First-principles data

Task: estimate the PBEsol result for monoclinic Ti7PtAg4 (space group C2/m, No. 12) (remark: doubtful: the cell and its end members may not have kept one structure).
Answer: alloy formation enthalpy from the Cmmm parent compounds Pt2Ag and Ti2Ag -152.2 meV/atom

Q: What does EAM (force field) give for monoclinic TiPtAg (space group P2/m, No. 10) (remark: doubtful: the cell and its end members may not have kept one structure)?
A: The alloy formation enthalpy from the Cmmm parent compounds Pt2Ag and Ti2Ag is 28.21 meV/atom.